Computed values

* Cu₂ZnSiSe₃S (#8): DFT-r2SCAN (remark: signs depend on the cell's orientation) Pockels tensor component r42 (electronic part) -1.33 pm/V, Pockels tensor component r23 (electronic part) -1.39 pm/V, Pockels tensor component r51 (electronic part) 0.84 pm/V, Pockels tensor component r13 (electronic part) 0.91 pm/V, Pockels tensor component r33 (electronic part) -0.48 pm/V, Pockels tensor component r11 (electronic part) -0.41 pm/V